r²SCAN run on In4BAs2PSb2 (Cm) finished: shortest distance from In to its first shell of neighbours = 2.551 Å, longest distance from In to its first shell of neighbours = 2.840 Å
r²SCAN+D3(BJ) run on As4S3O (P1, No. 1), +3% biaxial strain in the (001) plane, other dimensions held finished: computed band gap = 0.3 eV
GGA-PBEsol run on rock-salt TiC (Fm-3m), -0.75% uniaxial strain along [001] finished: density of states within about 0.2 eV of the Fermi level = 0.148 states/eV per atom, Drude plasma energy (mean over directions) = 3.597 eV, Drude plasma energy (in the basal plane) = 3.607 eV, Drude plasma energy (along c) = 3.577 eV, resistivity times mean free path, ρλ (mean over directions) = 23.64 10⁻¹⁶ Ω m², resistivity times mean free path, ρλ (in the basal plane) = 23.23 10⁻¹⁶ Ω m²
TASK run on Sc2HfInC (scandium hafnium indium carbide) (P4/mmm, No. 123) finished: computed band gap = 0.0 eV